Computed values

LaBrI$_2$, Se$_{Br}$ defect in a sheet, 1 in 8 by SCAN+rVV10 → IP 6.54 eV
Y$_2$Cu$_7$Al in P$\bar{4}$m2, #115, Ag$_{Cu}$ defect (site 2 of 5), 1 in 28 by MACE-MPA-0 (machine-learned potential) → substitution energy E$_{sub}$ 0.13 eV
AuAgSb in F$\bar{4}$3m, #216 by r²SCAN+SOC → electronic DOS in a window of about ±0.4 eV centered on the Fermi energy 0.330 states/eV per atom
Pt$_3$Ag in I4/mmm, #139, Mg$_{Ag}$ defect, 1 in 8 by r²SCAN → substitution energy E$_{sub}$ -2.43 eV
Ta$_4$VGe$_3$ in C2/c, #15, neutral Ge$_{Ta}$ defect, 32-atom cell by r²SCAN → mean outward displacement of first-shell atoms from the defect site 0.018 Å, largest atomic shift in the host crystal 0.153 Å
ordered Hf$_{0.5}$Zr$_{0.5}$As$_{0.5}$P$_{0.5}$ in P$\bar{6}$m2, #187, (11$\bar{2}$0)-oriented surface, 3.7 Å film by GGA-PBEsol → work function 4.60 eV
Ba4P2S in I41/amd by r²SCAN+SOC → theoretical largest E$_g$ near the Fermi energy 1.333 eV, theoretical HOMO-LUMO energy gap ΔE$_{HL}$ 1.333 eV
AlB2-type ZrB$_2$, (10$\bar{1}$1)-oriented surface, 6.5 Å film by r²SCAN → work function 3.96 eV; vs lab value: ZrB2 (P6/mmm): work function = 3.7 eV (probably effective work function, thermionic emission)